Simulation summary

Calculations on MgHfO₃ (magnesium hafnate) in Cmcm with LAK yield a mean electron mass of 0.82 m_e. Calculations on CsAgTe in P-6m2 with r²SCAN yield a mean electron mass of 0.11 m_e. With SG4, we obtain for NaRb₂TlCl₆ in R3̄ a mean electron mass of 0.59 m_e. Calculations on LiZrIrSn in F4̄3m with TM yield a mean electron mass of 0.56 m_e. Calculations on CaCdZn2Se4 in Pmm2 with PBEsol yield a mean electron mass of 0.13 m_e. With optB86b-vdW, we obtain for BiGaSeO₆ in P312 a mean electron mass of 0.82 m_e. With r²SCAN, we obtain for Pb₂CdSnSe₄ in R3m (remark: doubtful) a mean electron mass of 0.16 m_e. Calculations on YScCu₂O₄ in P3̄m1 with PBEsol yield a mean electron mass of 0.87 m_e. With PBEsol, we obtain for Ag₂AlBS₄ in I4̄ a mean electron mass of 0.23 m_e. With r²SCAN, we obtain for Mg2Cd3ZnTe6 in P-4m2 a mean electron mass of 0.14 m_e. With PBEsol, we obtain for Cs₂ZnCl₂Br₂ in I4/mmm a mean electron mass of 0.48 m_e. Calculations on MgTiIrGa in F4̄3m with r²SCAN (remark: doubtful) yield a mean electron mass of 1.32 m_e. With PBEsol, we obtain for Sn₂PbSiO₈ in Imm2 a mean electron mass of 0.17 m_e. Calculations on Rb2CdZnF6 in Fm-3m with r²SCAN yield a mean electron mass of 0.45 m_e. With MVS, we obtain for Cd₃HgS₃Se in P3m1 a mean electron mass of 0.17 m_e. Calculations on PtN2O2 in R-3m with rev-vdW-DF2 yield a mean electron mass of 3.11 m_e. Calculations on Hf₃S₅Se in Cm with HSE06+D3(BJ) (remark: doubtful) yield a mean electron mass of 0.56 m_e. With mBEEF, we obtain for Pb₂Bi₂STe₄ in R3m a mean electron mass of 0.35 m_e. Calculations on TlInSeI₆ in I4̄ with r²SCAN yield a mean electron mass of 0.58 m_e. Calculations on RbLiCdO2 in P3m1 with PBEsol yield a mean electron mass of 0.27 m_e. Calculations on Ca6Te2Se3 in C2/m with mBJ (remark: doubtful) yield a mean electron mass of 0.69 m_e. Calculations on Rb₄NaH₅ in R3̄m with r²SCAN (remark: doubtful) yield a mean electron mass of 0.50 m_e. Calculations on Al4Se3S3 in Cm with HSE06+D3(BJ) (remark: doubtful) yield a mean electron mass of 0.39 m_e. Calculations on YSbO₄ in I4₁/a with PBEsol yield a mean electron mass of 0.39 m_e. Calculations on Na₂RbPS₄ in I4̄2m with r²SCAN yield a mean electron mass of 0.74 m_e. With PBEsol, we obtain for Li₂SnGeS₄ in I4̄2m a mean electron mass of 0.28 m_e. With TASK, we obtain for YAgSe2 in P3m1 a mean electron mass of 0.92 m_e. Calculations on RaPdO₃ in P6₃mc with r²SCAN+D3(BJ) yield a mean electron mass of 1.17 m_e. Calculations on Be₂SnZn₂Se₅ in Imm2 with mBJ yield a mean electron mass of 0.57 m_e. With PBEsol+D3(BJ), we obtain for CaBeSbH in P3m1 a mean electron mass of 0.49 m_e. With PBEsol, we obtain for KNaIn₂Br₄ in P2/m a mean electron mass of 0.37 m_e. With PBEsol, we obtain for PbCd4TeSe4 in Cm a mean electron mass of 0.35 m_e.